First-principles data

| formula | space group | system | method | remark | result |
|---|---|---|---|---|---|
| ZnPt₄Ir₂La₂ | C2/m | - | r²SCAN | - | volume 18.8 Å3/atom |
| Ni₂MoSi₃ | Pmc2₁ | - | r2SCAN+rVV10 | - | average DOS within approximately ±0.4 eV of the Fermi level 0.236 states/eV per atom |
| Mn₂Y₃Ge₇ | Cmmm | - | GGA-PBEsol | - | formation energy per atom -0.58 eV/atom |
| AgPtMo₆ | Pm3̄ | Au_Pt, 1-in-4 replacement | GGA-PBEsol | - | average DOS within approximately ±0.4 eV of the Fermi level 0.866 states/eV per atom |
| Zn₂ScLa | P4/mmm | - | PET-OMAD-S (machine-learned potential) | - | single-crystal elastic constant C44 38.57 GPa; Poisson's ratio (Voigt–Reuss–Hill average) 0.342 |
| KMo6S8 | R-3 | P substituting for S (3-fold site), 1 in 16 | r²SCAN | - | unit cell dimension a 9.318 Å; lattice parameter c 11.80 Å; ⟨dNN⟩ (dopant site, 3-fold coordination) 2.414 Å; volume change per atom 0.340 % |
| GaFeSc₄ | C2/c | (0 1 0)-oriented surface, film thickness 11.5 Å | HSE | - | work function Φ 3.33 eV |
| Ta4N5 | I4/m | Pb substituting for Ta, 1 in 16 | HSE | doubtful: it includes the strain energy of another functional's geometry | ΔE_sub 7.85 eV |
| Ni₂CoRuSi₈ | I4/mmm | neutral Ru_Si (site 1 of 2), supercell size: 24 atoms | mBEEF | - | average DOS within approximately ±0.4 eV of the Fermi level 0.289 states/eV per atom |
| V₂Sr₃O₈ | R3̄m | Sn_V, 12.5% Sn doping | r²SCAN | - | total spin magnetic moment of the cell 1 Bohr magnetons |
| MoRbTeO₆ | P312 | (112̄0)-oriented surface, film thickness 5.3 Å | r²SCAN | - | mean nearest-neighbor separation 1.949 Å; extent of the slab's atomic coordinates along the surface normal 4.512 Å; closest atom–atom distance 1.702 Å |
| Pt₂GdSi₂ | P4/nmm | (1 0 0)-oriented surface, film thickness 4.2 Å | HSE | - | total magnetic moment per atom 1.42 μB per atom |
| WNb₅C₃ | P3m1 | neutral Cᵢ, 36-site supercell, all Δμ = 0 relative to the elemental phases | PET-MAD-S 1.6 (machine-learned potential) | - | ΔEf -1.04 eV |
| Nb₂ZrC₃ | Immm | (0 1 0)-oriented surface, film thickness 4.5 Å | PBEsol+DMFT | - | long-time d-shell moment in the paramagnet (maximum over sites) 0.056 Bohr magnetons; highest instantaneous on-site magnetic moment of the d electrons 1.662 Bohr magnetons; quasiparticle mass enhancement 1.051 |
| Fe2CoNi2 | R-3m | (10-11) surface, 4.3 Å film | GGA-PBEsol | - | calculated bandgap energy 0.00 eV |
| Ni₂Nb₂GeSi | P4mm | neutral Va_Nb (next to 1 Ge, 4 Nb, 4 Ni and 4 Si), 24-site supercell, all Δμ = 0 relative to the elemental phases | rev-vdW-DF2 | doubtful: it includes the strain energy of another functional's geometry | ΔEf 2.93 eV |